Within RPBE, AuAg2Cd [#225] is found to have a V/N of 19.3 Å³ per atom.